LaCoNiP₂ [I4̄m2] (+2% (001) biaxial strain, out-of-plane dimension fixed) was studied in r²SCAN (remark: without LO-TO splitting), where its highest Γ-point phonon frequency equals 340 1/cm.
Pb₄CdS₃Se₂ [R3m] was studied in MACE-MPA-0 (machine-learned potential), where its formation energy per atom equals -0.54 eV atom⁻¹.